DFT results

Within r2SCAN meta-GGA, AlPO4·H2O (space group P1, #1) is found to have a formation energy from the elements of -2.23 eV/atom. Within derived from the RPA on formation and cohesion (on PBEsol's orbitals), perovskite ScYO3 is found to have a RPA formation energy per O atom of -6.39 eV. Within r2SCAN meta-GGA, Ni2BaP4 (space group C2/m, #12) (spin-unpolarized) is found to have a ρ_calc of 5.07 g/cc, a cohesive energy (E_coh) of 4.25 eV/atom and a total DOS at the Fermi energy of 0.33 per eV per atom. Within DFT (PBE), cubic perovskite ZnKF3 is found to have a net magnetic moment μ of 0.00 μB/atom. Within r2SCAN meta-GGA, VTa2N3 (space group P-62m, #189) is found to have a net magnetic moment μ of 0.00 μB/atom. Within r²SCAN+U, MnCdSi2O6 (space group C2, #5) is found to have a net magnetic moment μ of 0.00 μB/atom. 2H-BaMnO3 (space group P63/mmc) was studied in HSE06 hybrid DFT, where its theoretical minimum direct band gap equals 3.92 eV. YAuZn (space group Imm2) was studied in r2SCAN meta-GGA, where its cell volume per atom equals 20.5 A^3/atom. Within r2SCAN meta-GGA, Ni2GdS (space group Pnma, #62) is found to have a formation energy from the elements of -0.69 eV/atom. CrTeBr (space group Pmmn, #59) was studied in r²SCAN+rVV10, where its cell volume per atom equals 26.4 A^3/atom. Within r2SCAN meta-GGA, LaYB4C4 (space group P4/m) is found to have a net magnetic moment μ of 0.00 μB/atom. V2SrO6 (space group C2/m, #12) was studied in r²SCAN+rVV10, from the elastic constants, where its longitudinal sound velocity vl (polycrystalline average) equals 4.25 km s⁻¹, its polycrystalline transverse sound velocity equals 2.42 km s⁻¹ and its Debye temperature (TD) derived from the elastic tensor equals 264 K.